With B2GP-PLYP-D3(BJ)//ωB97X-D3(BJ), we obtain for the CrF4 + F⁺ + 2e⁻ channel in the electron ionization of gas-phase CrF5 (remark: not checked against measurements) a 0 K thermochemical threshold energy of 18.93 eV.